DFT results

The (11-20) surface of Au2Sb [P63/mmc] (8.3 Å film) was studied in r2SCAN+SOC, where its work function equals 4.78 eV. A (100)-oriented surface of tetragonal In₃Pd₄Hf [I4/mmm, #139] (d_slab = 9.3 Å) was studied in GGA-PBEsol, where its work function equals 4.54 eV.